DFT results

crystal; case; functional; remark; result
a 5-atom Mg cluster on hydroxylated α-Al2O3(0001), with 15.3 bridging OH per nm²; lowest heaped or upright form; r²SCAN+rVV10; -; "shortest Mg-Mg distance within the cluster 2.84 Å; shortest distance to a surface O atom 2.10 Å; net Bader charge on the cluster 0.37 e; net Hirshfeld spin moment on the cluster 0.1 μB; adhesion energy against the free cluster frozen in this shape (positive if bound) 2.65 eV"
Mg3 cluster adsorbed on monolayer MoTe2; energetically best mounded or standing shape; r²SCAN+rVV10; the program warned about an electronic state; "shortest Mg-Mg distance within the cluster 2.98 Å; shortest distance to a surface Te atom 2.97 Å; net Hirshfeld spin moment on the cluster 0.7 μB; adhesion energy against the free cluster frozen in this shape (positive if bound) 0.95 eV"
a 6-atom Mg cluster on bare GaAs(110); lowest flat-lying form; r²SCAN+rVV10; the flat form isn't level; "shortest Mg-Mg distance within the cluster 2.97 Å; shortest distance to a surface As atom 2.54 Å; net Bader charge on the cluster 7.22 e; net Hirshfeld spin moment on the cluster 0.0 μB; adhesion energy against the free cluster frozen in this shape (positive if bound) 9.16 eV"